- amorphous Al$_2$O$_3$ surface with an F coverage of 7.2 nm⁻², reaction AlCl2* + F* + HCl(g) → AlCl3* + HF(g) at a top Al atom (originally bonded to 2 O and 2 F), lateral cell area of 1.11 nm²: r2SCAN+rVV10 (remark: not checked against measurements; a state may be metastable; one patch of a glass that a learned potential made; the surface is metastable, as it has a lower form) reaction energy of ligand uptake 1.22 eV
- (100) surface of HfF$_4$, reaction Hf(NMe2)2* + F* + Ga(NMe2)3(g) → Hf(NMe2)3* + GaF(NMe2)2(g) at a top Hf atom (originally bonded to 6 F), lateral cell area of 1.52 nm²: ωB97M-V//r2SCAN+rVV10 (remark: not checked against measurements; a state may be metastable) reaction energy of ligand uptake 1.33 eV
- amorphous form of AlF$_3$, reaction Al(CH3)2* + F* + Al(CH3)3(g) → Al(CH3)3* + AlF(CH3)2(g) at a top Al atom (originally bonded to 5 F), lateral cell area of 1.39 nm²: HSE06-D3(BJ)//r2SCAN+rVV10 (remark: not checked against measurements; a state may be metastable; one site of one small amorphous model) reaction energy of ligand uptake 0.78 eV
- ($\bar{1}$11) face of β-ZrF$_4$, reaction Zr(CH3)* + F* + CH4(g) → Zr(CH3)2* + HF(g) at a top Zr atom (originally bonded to 6 F), lateral cell area of 1.80 nm²: HSE06-D3(BJ)//r2SCAN+rVV10 (remark: not checked against measurements) reaction energy of ligand uptake 2.65 eV